Compound	Space group	System	Theory	Reciprocal of the direction-averaged inverse hole effective mass [m0]
GeSi15	Amm2	+1.5% biaxial strain in the (010) plane, other dimensions held	revTPSS	0.221